DFT results

Q: What does HSE06 give for YScO3 (R-3c)?
A: The calculated minimum direct band gap is 5.444 eV.

Task: estimate the PBEsol result for SnHfSr2O6 (P4/mmm, no. 123) (under an applied pressure of 10 GPa).
Answer: cell volume per atom 12.9 Å³/atom